Computed values

Formula; Space group; System; Functional; Quadrupole coupling eQVzz/h of ⁶⁹Ga [MHz]; Net spin on the atom (in its Voronoi cell) [electrons]
wurtzite gallium(III) nitride; P6_3mc; iron on the gallium site, charge -1, spin 2, about Cs symmetry, nucleus: Ga with 4 N at 1.90 to 1.97 Å, 3.18 Å from the atom with the most spin; r2SCAN on HSE06 geometries; -12.1; 0.006